DFT results

| Compound | Space group | System | Method | Remark | Result |
|---|---|---|---|---|---|
| oxygen-doped InP (F-43m) with a dopant concentration of 7.3×10²⁰ atoms/cm³ (3.7% of the phosphorus replaced) | - | periodic array of neutral dopants, at the undoped r2SCAN+rVV10 lattice, no spin-orbit coupling | r2SCAN | not checked against measurements; its carriers are neither clearly free nor bound | calculated mean height above the valence band edge of the impurity band in the forbidden gap 0.98 eV; calculated minimum energy E_min of the impurity-derived gap states (vs. VBM) 0.09 eV; calculated energy above the VBM of the top of the impurity band in the bandgap 1.32 eV; fractional occupancy f of the in-gap impurity band 50 %; degree of localisation on O of the impurity band in the gap 7 %; fraction of the in-gap impurity band localized on the nearest neighbors of O 41 % |
| otherwise H-covered Si(110) | - | band of the antisymmetric Si-H stretch of SiH2 bonded to Cl and Ge (one mode per cell) at the reacting site after the step SiH2Cl2(g) → SiH2Cl* + Cl* (at two bonded surface atoms (bare Ge and bare Ge)), 1.3 nm² cell | rev-vdW-DF2 | the product may have lower forms | average length of the stretching bonds 1.489 angstrom |
| amorphous InGaZnO4 (cooled at 270 K/ps) | - | O atom (neighbours Ga at 1.85 Å (which has 3 O), Zn at 1.94 Å (4 O), In at 2.19 Å (6 O), Zn at 2.34 Å (4 O); 2.92 Å from the defect) at an O vacancy (charge +1; the missing O was bonded to 2 Ga and 1 Zn; nearest metals Ga at 1.8 Å, Ga at 2.0 Å, Zn at 2.5 Å, Zn at 3.1 Å and In at 3.3 Å) | LAK on r2SCAN geometries | not checked against measurements; a learned potential made the glass; this form is never the stable one in HSE06 | ¹⁷O Fermi contact term -25.6 MHz; smallest-magnitude principal value of the ¹⁷O hyperfine tensor -17.9 MHz; principal ¹⁷O HFCC (middle in magnitude) -18.0 MHz; largest-magnitude principal value of the ¹⁷O hyperfine tensor -40.9 MHz |
| a-SiO2 between two TiN(001) contacts (1.7 extra O/nm²) | - | Si atom (bonded to 5 O at 1.71 to 1.90 Å and 1 N at 1.98 Å; bonded to the added O; 2.1 Å into the amorphous SiO2 from the electrode's outer plane) at interstitial O (2.0 Å into the amorphous SiO2 from the electrode's outer plane) in a stack | r2SCAN | one small model of the interface | ground-state QTAIM charge of Si 3.31 e; number of electrons gained by the core-ionized atom in bands within ~1 eV of E_F 0.06 |
| gaseous NClBr⁻ | - | triplet, in loosely held pieces, anion of: bromochloronitrogen | r2SCAN-D4//ωB97X-D3(BJ) | - | relative electronic energy of the singlet (triplet = 0) 0.53 eV |
| Ga2O3 with an amorphous structure | - | hydroxyl's H at interstitial H (charge 0; with one electron trapped on metals) | LAK on r2SCAN geometries | not checked against measurements; a learned potential made the glass; such forms are almost never the stable ones; some sites may ionize in a larger cell | isotropic part of the hydrogen-1 hyperfine tensor averaged over 4 sites -16 MHz; A_iso(¹H) (min. of 4 sites) -26 MHz; A_iso(¹H) (maximum of 4 sites) -8 MHz; SD (1σ) of ¹H a_iso over 4 sites 7.00 MHz |
| CoF2 on Co(0001) | - | - | detailed balance with unit sticking on r2SCAN+rVV10//rev-vdW-DF2 | the same calculation in rev-vdW-DF2 missed its lab check on binding energies | common logarithm of the desorption rate coefficient k_des in s⁻¹ at 200 °C -11.0; common logarithm of the desorption rate coefficient k_des in s⁻¹ at 300 °C -6.2; common logarithm of the desorption rate coefficient k_des in s⁻¹ at 400 °C -2.8 |
| gaseous IrCl2(NH2)⁺ | - | doublet, cation of: amidodichloroiridium | ωB97X-D3(BJ) | - | Ir partial atomic charge (Hirshfeld) 0.48 e; Hirshfeld charge on each Cl atom 0.11 e; total Hirshfeld charge of the coordinated NH2 group 0.30 e; Hirshfeld spin on Ir 0.69; Hirshfeld spin population per Cl atom 0.18; Hirshfeld spin population of the amido group -0.04 |
| gaseous Mo(OH)2⁻ | - | quartet, anion of: dihydroxomolybdenum | ωB97X-D3(BJ) | - | Mo partial atomic charge (Hirshfeld) -0.24 e; Hirshfeld (stockholder) charge on each hydroxo group -0.38 e; Hirshfeld spin on Mo 2.89; spin population on each coordinated hydroxide from Hirshfeld analysis 0.05 |
| amorphous multicomponent oxide with In, Ga and Zn cations in a mole ratio of 2:2:1 | - | Ga atom (bonded to 4 O; 3.79 Å from the defect) at interstitial H (charge +1; as a hydroxyl; nearest metals Zn at 2.4 Å, Zn at 2.4 Å, In at 2.7 Å, In at 3.4 Å and Ga at 3.5 Å) | LAK on r2SCAN geometries | such values missed their lab check; a learned potential made the glass | ⁷¹Ga C_Q -19.6 MHz |
| β-Si3N4 | P63/m | Ge on Si's site next to Si on N's site, charge +3, Cs symmetry, local vibrational mode: the highest of 4, mainly a stretch of N-Si | r2SCAN | may lie within the host's longitudinal optical band | Δω_harm (²⁸Si→³⁰Si at defect Si) -4.7 cm⁻¹ |
| orthorhombic SrPb | No. 63 | r2SCAN structure, axes c < a < b | r2SCAN | - | ρλ along the a axis at constant λ 34.6 ×10⁻¹⁶ Ω m²; ρ₀λ product along b (constant mean free path approximation) 62.5 ×10⁻¹⁶ Ω m²; (ρ₀λ)_c, constant mean free path 27.3 ×10⁻¹⁶ Ω m²; ratio λ/⟨σ⟩ of mean free path to direction-averaged conductivity (constant λ) 36.8 ×10⁻¹⁶ Ω m² |